According to r²SCAN+rVV10, C6H8Cu2Mo3N6O10 (space group P-1) has an E above hull of 174 meV per atom, a crystal binding energy relative to isolated atoms of 5.02 eV atom⁻¹ and a crystallographic density D_x of 3.17 g/cc.